* rhombohedral MoV<sub>4</sub> [R-3m]: r2SCAN meta-GGA cell volume per atom 14 Å^3/atom
* LaTiTeO6 [P-31c]: r2SCAN meta-GGA cell volume per atom 14 Å^3/atom
* CsK2MoS4 [Fmm2]: r2SCAN+rVV10 cell volume per atom 30 Å^3/atom
* ZrTi3Fe2 [P4/mmm]: r2SCAN meta-GGA cell volume per atom 16 Å^3/atom